First-principles data

surface reaction Al(CH₃)₂* + TiBr₄* → Al(CH₃)₂Br* + TiBr₃* on the Al-terminated γ-TiAl(110) surface
functional: harmonic transition-state theory on RPBE//rev-vdW-DF2
remark: may include the slab's own magnetism
log10 of the backward rate constant in s⁻¹ (300 °C, per site at unit coverages): 9.8

reaction Rh(EtCp)(CO)2* → Rh(cyclo[C(CHCH3)CHCHCHCH])(CO)2* + H* on Rh(111)
functional: harmonic transition-state theory on r2SCAN+rVV10//rev-vdW-DF2
remark: the same calculation in rev-vdW-DF2 missed its lab check on barriers; a ligand is bound by another atom than usual; it probably has a faster way to split; the slab's lower magnetic state isn't used
log10 of the backward rate constant in s⁻¹ (300 °C, per site at unit coverages): 0.2

Ta(CH₃)F₄* + H* → TaF₄* + CH₄* on Al-terminated Al₃Ta(110)
functional: harmonic transition-state theory on RPBE//rev-vdW-DF2
log10 of the backward rate constant in s⁻¹ (300 °C, per site at unit coverages): -1.3

bond-breaking step HCOOH* → CHOH* + oxygen adatom on ruthenium (0001) with a preadsorbed CO density of 5.9 nm⁻², lateral cell area: 1.02 nm²
functional: harmonic transition-state theory on RPBE//rev-vdW-DF2
remark: an adsorbed state may be short-lived
log10 of the backward rate constant in s⁻¹ (300 °C, per site at unit coverages): 3.2

elementary step COH* + * → OH* + C* on Cu(111)
functional: harmonic transition-state theory on RPBE//rev-vdW-DF2
remark: a lower minimum than the products' lies just after the saddle
log10 of the backward rate constant in s⁻¹ (300 °C, per site at unit coverages): 5.0

fragmentation of SiH₃OCH(CH₂N(CH₃)₂)(CH₃) adsorbed on Ni(111) into the surface species SiH₃ and 1-(dimethylamino)propan-2-olate, dmap: 1-dimethylamino-2-propoxide
functional: harmonic transition-state theory on RPBE//rev-vdW-DF2
remark: the path may rise further; it probably has a faster way to split; only an estimate, as no saddle converged; further bonds break past the saddle
log10 of the backward rate constant in s⁻¹ (300 °C, per site at unit coverages): 8.7
log10 of the reaction probability per collision from the gas (300 °C): -8.1

the reaction Ta(NH2)Br4* → Ta(HBr)(NH)Br3* on N-terminated ε-TaN(10-11)
functional: harmonic transition-state theory on rev-vdW-DF2
remark: this method missed its lab check on barriers; only an estimate, as no saddle converged; a reactant or product has no intact minimum
log10 of the backward rate constant in s⁻¹ (300 °C): 8.9

dissociation of Mo(NH₃)F₂* into MoF₂* and NH₃* on Mo/N-terminated β-Mo₂N(001)
functional: harmonic transition-state theory on rev-vdW-DF2
remark: this method missed its lab check on barriers; the program warned about an electronic state
log10 of the backward rate constant in s⁻¹ (300 °C, per site at unit coverages): 6.6

dissociation of adsorbed SiClI₂ into adsorbed SiI₂ and adsorbed Cl on the Si-terminated (021) surface of C49-TiSi₂ (indexed with a < c < b)
functional: harmonic transition-state theory on rev-vdW-DF2
remark: this method missed its lab check on barriers; an adsorbate has partly split; the barrier may be far too high, as the path may not begin at the reactant's lowest pose
log10 of the backward rate constant in s⁻¹ (300 °C, per site at unit coverages): 1.7

the reaction SiCl3OH* → SiCl3* + OH* on Ru/Si-terminated CsCl-type RuSi(110)
functional: harmonic transition-state theory on RPBE//rev-vdW-DF2
remark: DFT didn't follow the whole path
log10 of the backward rate constant in s⁻¹ (300 °C, per site at unit coverages): 0.3
log10 of the reaction probability per collision from the gas (300 °C): -17.5

loss of one I atom from adsorbed AlClI₃ to the Al/Ir-terminated IrAl(110) surface, leaving AlClI₂* and I*
functional: harmonic transition-state theory on r2SCAN+rVV10//rev-vdW-DF2
remark: the same calculation in rev-vdW-DF2 missed its lab check on barriers; the saddle has no imaginary mode on a rigid slab; further bonds break past the saddle
log10 of the backward rate constant in s⁻¹ (300 °C, per site at unit coverages): 6.8

step SiH₄* + F* → SiH₃* + HF* on Mo(110) with a preadsorbed F coverage of 10.7 nm⁻², lateral cell area: 1.12 nm²
functional: harmonic transition-state theory on optB88-vdW//rev-vdW-DF2
remark: the same calculation in rev-vdW-DF2 missed its lab check on clean surfaces' barriers; an adsorbed state may be short-lived; the layer rearranges into a higher form than its reference, and a lower one may exist; the layer has a lower arrangement that the search missed; the barrier may be too high, as the path starts above the reactants' lowest state; only an estimate, as no saddle converged
log10 of the backward rate constant in s⁻¹ (300 °C, per site at unit coverages): 0.5

cleavage of bromine from surface-bound SiBrI, with SiI and Br both staying adsorbed, on tetragonal MoSi₂(112) terminated by silicon
functional: harmonic transition-state theory on rev-vdW-DF2
remark: this method missed its lab check on barriers; the surface itself rearranges
log10 of the backward rate constant in s⁻¹ (300 °C, per site at unit coverages): 7.9

TiF₄ + AlI₂ → AlFI₂ + TiF₃ reaction with all species adsorbed on Al-terminated Al₃Ti(110)
functional: harmonic transition-state theory on r2SCAN+rVV10//rev-vdW-DF2
remark: the same calculation in rev-vdW-DF2 missed its lab check on barriers; may include the slab's own magnetism
log10 of the backward rate constant in s⁻¹ (300 °C, per site at unit coverages): 10.2

AlH(CH₃)₂Cl* → Al(CH₃)₂Cl* + H* on the Al-terminated θ-CuAl₂(001) surface
functional: harmonic transition-state theory on rev-vdW-DF2
remark: this method missed its lab check on barriers
log10 of the backward rate constant in s⁻¹ (300 °C, per site at unit coverages): 11.0

SiCl₃OH(ads) → SiCl₃(ads) + OH(ads) on Mo₃Si(110) with Si termination
functional: harmonic transition-state theory on RPBE//rev-vdW-DF2
remark: the barrier may be too low, as DFT didn't follow the whole path; DFT didn't follow the whole path
log10 of the backward rate constant in s⁻¹ (300 °C, per site at unit coverages): 1.8
log10 of the reaction probability per collision from the gas (300 °C): -13.1

reaction Pt(MeCp)(CH3)2* → Pt(CH3)2* + (MeCp)* on Si-terminated PtSi(011) (axes b < a < c)
functional: harmonic transition-state theory on rev-vdW-DF2
remark: this method missed its lab check on barriers; a pose with a barely broken bond is lower; the barrier may be far too high, as the path may not begin at the reactant's lowest pose
log10 of the backward rate constant in s⁻¹ (300 °C, per site at unit coverages): 0.5

the reaction SiH2(CH3)2* → SiH(CH3)2* + H* on Ir(111)
functional: harmonic transition-state theory on r2SCAN+rVV10//rev-vdW-DF2
remark: the same calculation in rev-vdW-DF2 missed its lab check on barriers; it probably has a faster way to split; no saddle, as the path falls straight to the products; a reactant or product has no intact minimum
log10 of the backward rate constant in s⁻¹ (300 °C, per site at unit coverages): -1.6

the reaction WO(OH)Cl2* + H* → WOCl2* + H2O* on Si-terminated tetragonal WSi2(112)
functional: harmonic transition-state theory on rev-vdW-DF2
remark: this method missed its lab check on barriers; the saddle is only one stage's, and another may be higher; DFT didn't follow the whole path
log10 of the backward rate constant in s⁻¹ (300 °C, per site at unit coverages): 2.6

dissociation of adsorbed Si₃H₈ to adsorbed SiH₃SiH₂ and SiH₃ on Si-terminated TiSi(210) (lattice constants b < c < a)
functional: harmonic transition-state theory on optB88-vdW//rev-vdW-DF2
remark: the same calculation in rev-vdW-DF2 missed its lab check on barriers; it probably has a faster way to split
log10 of the backward rate constant in s⁻¹ (300 °C, per site at unit coverages): 6.2
log10 of the reaction probability per collision from the gas (300 °C): 0.0

the reaction Ru(Me-amd)(CO)* → Ru(CO)* + Me-amd* on Al-terminated RuAl(100), Me-amd: N,N'-dimethylacetamidinate
functional: harmonic transition-state theory on rev-vdW-DF2
remark: this method missed its lab check on barriers; a lower minimum than the products' lies just after the saddle
log10 of the backward rate constant in s⁻¹ (300 °C, per site at unit coverages): 5.0

cleavage of hydrogen from surface-bound SiH₂F, with SiHF and H both staying adsorbed, on NbSi₂(101̄2) terminated by silicon
functional: harmonic transition-state theory on r2SCAN+rVV10//rev-vdW-DF2
remark: the same calculation in rev-vdW-DF2 missed its lab check on barriers; the surface itself rearranges; further bonds break past the saddle
log10 of the backward rate constant in s⁻¹ (300 °C, per site at unit coverages): 8.5

loss of one I atom from adsorbed AlI₃ to the Al/Rh-terminated RhAl(110) surface, leaving AlI₂* and I*
functional: harmonic transition-state theory on optB88-vdW//rev-vdW-DF2
remark: the same calculation in rev-vdW-DF2 missed its lab check on barriers; a pose with a barely broken bond is lower; it probably has a faster way to split; no saddle, as the path falls straight to the products
log10 of the backward rate constant in s⁻¹ (300 °C, per site at unit coverages): 10.6

cleavage of iodine from surface-bound SiI₃OCH₃, with SiI₂OCH₃ and I both staying adsorbed, on TaSi₂(101̄2) terminated by silicon
functional: harmonic transition-state theory on RPBE//rev-vdW-DF2
remark: the surface itself rearranges
log10 of the backward rate constant in s⁻¹ (300 °C, per site at unit coverages): 0.4